Computed values

cobalt metal [P6_3/mmc], interstitial boron atom, ferromagnetic, most stable site, B next to 6 Co, B taken from α-rhombohedral B / RPBE (remark: this method missed its lab check on heats of solution) / solution energy E_sol excluding zero-point energy: 0.59 eV